DFT results

the product complex of the gas-phase ligand exchange Co(CH2CHCH2)(CO)3 + SiH3N(CH3)2 → Co(N(CH3)2)(CO)3 + SiH3CH2CHCH2 (singlet) was studied in ωB97M-V//ωB97X-D3(BJ) (remark: not checked against measurements), where its enthalpy relative to the separated reactants at 298 K equals 95.4 kJ/mol.
An O atom (bonded to 1 In, 1 Ga and 1 Zn; to 1 In, 1 Ga and 2 Zn without the defect; 2.36 Å from the defect) at an O vacancy holding two H (charge 0; as two H on metals; the missing O was bonded to 1 In, 1 Ga and 2 Zn; nearest metals Ga at 1.9 Å, Zn at 2.2 Å, In at 2.4 Å, Zn at 2.5 Å and Ga at 3.5 Å) in InGaZnO₄ (amorphous, quench rate = 3 K/ps) was studied in LAK on r2SCAN geometries (remark: such values missed their lab check; a learned potential made the glass), where its ¹⁷O quadrupolar coupling constant C_Q equals -2.57 MHz.
Within harmonic transition-state theory on RPBE//rev-vdW-DF2, IrF₂(ad) + H(ad) → IrF(ad) + HF(ad) on IrSi(011) (Si termination, b < a < c) (remark: an earlier saddle may be higher) is found to have a log10 of the forward rate constant in site⁻¹ s⁻¹ at 200 °C and unit coverages of 10.8, a log10 of the forward rate constant in site⁻¹ s⁻¹ at 300 °C and unit coverages of 11.1, a log10 of the forward rate constant in site⁻¹ s⁻¹ at 400 °C and unit coverages of 11.3 and a log10 kb (s⁻¹ per site, unit coverages) at 300 °C of 8.1.
Within r²SCAN, Zr segregated to the coincidence interface between Mo(001) and TiN(001) (substituting for Mo 2.9 Å from the interface plane, one solute atom per 0.79 nm², matched at 8:9 surface cells, rotated by 45°, TiN strained by -0.7% and -0.7%) (remark: not checked against measurements; an idealized interface, with no sites tried inside the TiN) is found to have a ΔE_seg (bulk Mo substitutional reference, negative = exothermic segregation) of -0.14 eV.
Within r2SCAN+rVV10 on rescaled PBEsol geometries, the step along [011] on the (100) surface of Cu (Fm-3m) (unreconstructed, one layer high, from the vicinal (11 -1 1) surface with terraces 13.9 Å wide) (remark: such dipoles came out smaller than the few measured ones) is found to have a dipole moment per step-edge period μ_step (positive for a work function decrease) of 0.038 D.
Within RPBE + transition-state theory with a kT/h prefactor, a dangling bond of O3≡Si• type near the SiO₂/Si₀.₇₅Ge₀.₂₅(001) interface (Si₀.₇₅Ge₀.₂₅ strained to Si) (3.6 Å into the amorphous SiO2 from interface 2, total charge 0, reaction: Si-F + H2O → Si-OH + HF) (remark: one path at one site in one model; the products have a lower arrangement; not checked against measurements) is found to have a zero-point-corrected log10 of the reverse reaction rate in s⁻¹ at 125 °C of 8.0 and a zero-point-corrected log10 of the reverse reaction rate in s⁻¹ at 400 °C of 10.2.
gaseous W(CO)(PH3) (name: carbonyl(phosphine)tungsten) was studied in ωB97M-V without VV10//ωB97X-D3(BJ), where its dipole moment equals 4.67 D.
Within ωB97X-D3(BJ), gaseous GeCl2(py)⁻ (doublet, anion of: dichloro(pyridine)germanium) is found to have a distance between the central Ge atom and a coordinating Cl atom of 2.294 Å, an interatomic distance d(Ge-N) of 1.945 Å, a Cl–Ge–Cl valence angle of 95 °, a minimum bond angle θ(Cl–Ge–N) of 95 ° and a largest chlorine–germanium–nitrogen bond angle of 96 °.
Within ωB97M-V//ωB97X-D3(BJ), gaseous SiH(NH2) (name: amidohydridosilicon) (remark: not checked against measurements) is found to have a vertical ionization potential of 8.84 eV and an IE_ad of 8.48 eV.
the reaction of the SiGe oxide model cluster Ge(OH)₂F-OSiH₃ with HF and H₃O⁺ in water that breaks the Ge–O bond (3 further explicit waters, etchant at 1 mol/L, its parts already together, an alternative to the lowest path found, associative path) was studied in ωB97M-V/C-PCM//B3LYP-D4 (remark: this method missed its lab check), where its effective activation Gibbs energy at 25 °C (maximum rise above the lowest preceding minimum, reactants included) equals 44.5 kJ/mol.
Sb_Si in sinoite (disilicon dinitride oxide) was studied in r²SCAN, where its distance between Sb and its nearest neighbor N in the -3 charge state equals 2.14 Å, its antimony displacement from the lattice site in the -3 charge state equals 0.83 Å, its distance between Sb and its nearest neighbor N in the -4 charge state equals 2.40 Å and its antimony displacement from the lattice site in the -4 charge state equals 1.48 Å.
an adlayer of EtCp on Rh(111) (1.01 nm² cell) was studied in r2SCAN+rVV10//rev-vdW-DF2 (remark: not checked against measurements; a forced packing, past saturation; the slab's lower magnetic state isn't used), where its E_form per adsorbate (mean, 4.0 nm⁻², reference states CH₄(g), H₂(g)) equals 6.46 eV.
gaseous Si(SH)2 (name: bis(sulfanyl)silicon) was studied in ωB97M-V without VV10//ωB97X-D3(BJ) (remark: not checked against measurements), where its orientationally averaged static electronic polarizability equals 11.3 Å³.
Within r2SCAN on r2SCAN+rVV10 geometries, a C atom (in C8H10O2Ru; bonded to 3 H and C; one of 2 alike) of the adsorbed product of the step Ru(dmbd)(CO)3 → Ru(dmbd)(CO)2* + CO* (dmbd = 2,3-dimethylbutadiene) on adsorbate-free Ta (110) facet (coverage 0.81 per nm²) (remark: the product may have lower forms) is found to have a Bader charge on C in the ground state of 0.00 e.
Within ωB97M-V//r2SCAN+rVV10, the reaction Mg* + F* + Al(CH3)3(g) → Mg(CH3)* + AlF(CH3)2(g) at a top Mg atom (originally bonded to 5 F) on (110) surface of MgF₂ (1.58 nm² cell) (remark: not checked against measurements; a state may be metastable) is found to have a ΔE of ligand uptake of 1.38 eV.
Within r2SCAN with semicore states, an O atom (bonded to 3 In and 1 Zn at 1.92 to 2.48 Å) in amorphous In-Ga-Zn-O (In:Ga:Zn = 5:1:3) (defect-free, quenched sample 2) (remark: such values missed their lab check; a learned potential made the glass) is found to have a ¹⁷O quadrupolar coupling constant C_Q of 2.79 MHz.
Ruddlesden-Popper Sr2HfO4 ((001) film at +2% biaxial strain, space group P42/ncm, the ideal Ruddlesden-Popper cell's axes a ≤ b) was studied in PBEsol (remark: the same calculation in PBEsol on the r2SCAN+rVV10 structure missed its lab check), where its high-frequency dielectric constant along a equals 4.08, its optical dielectric constant along the b axis equals 4.08 and its high-frequency dielectric constant along c equals 4.03.
Tricarbonyl(trimethylenemethane)ruthenium adsorbed on a full inhibitor layer of pivalic acid (bound by tBuCOOH + OH* → C5H9O2* + H2O; 2.8 per nm²) on amorphous SiO2 with 4.1 OH per nm² (1.45 nm² cell, gas at 10 Pa) was studied in transition-state theory on HSE06-D3(BJ)//r2SCAN+rVV10 (remark: not checked against measurements; one patch of a glass that a learned potential made; the slab has a lower form; with estimated vibrations), where its log₁₀ of the equilibrium fractional surface coverage of the undissociated molecule at 250 °C, reactions excluded equals -8.3.
Within LDA, wurtzite GaN with Be on 18.8% of the cation sites and compensating vacancies on 6.25% of the N sites (stress-free, one quasi-random Ga39Be9N45 cell, lowest unconstrained path found for polarization reversal in 48 formula units) (remark: not checked against measurements) is found to have a polarisation switching barrier of 102.0 meV per formula unit.
Al(C₂H₅)₂* + RuCl₂(CO)₃* → Al(C₂H₅)₂Cl* + RuCl(CO)₃* on RuAl(100) (Al termination) was studied in rev-vdW-DF2 (remark: this method puts whole depositions too far uphill), where its reaction energy with each species adsorbed separately equals -1.32 eV.
the gas-phase dissociation BH(NMe2)⁻ → BH + NMe2⁻ was studied in ωB97M-V//ωB97X-D3(BJ) (remark: not checked against measurements; the ion is at best metastable), where its dissociation energy D_0 equals 4.06 eV.
Within DD-PBE0 on r2SCAN geometries, amorphous silicon oxycarbide with 9% C and without H, containing one interstitial Ru atom (charge 0, mean over cells) (remark: not checked against measurements; the glass is a bond-switching model; an electronic state is unsure; a saddle is unconfirmed) is found to have an overall barrier to travel 10 Å from the most stable position of 2.89 eV.
Within transition-state theory on optB88-vdW//r2SCAN+rVV10, the reaction Hf(NMe2)4 → C8H23HfN4* + H* (by C-H scission; Hf(NMe2)4 = tetrakis(dimethylamido)hafnium) at a full inhibitor layer of hexanethiol (bound by HexSH → C6H13S* + ½ H2; 5.7 per nm²), less one molecule per cell, on bare Ru(0001) (1.57 nm² cell, gas at 10 Pa) (remark: not checked against measurements; from a constrained structure, not a true saddle; with estimated vibrations) is found to have a kB T² d ln k/dT for the reaction from the adsorbed state at 250 °C of 4.18 eV, a log10(k/s⁻¹) from the adsorbed state at 250 °C of -31.6 and a log10 of the reactive sticking probability at 250 °C of -42.5.
polar orthorhombic HfO₂ (space group Pca2₁) ((001) film at +3% biaxial strain, uniform polarization reversal with oxygen crossing the cation planes, through Pbcm) was studied in HSE06 on r2SCAN+rVV10 geometries, where its computed bandgap energy (at the transition state) equals 5.38 eV.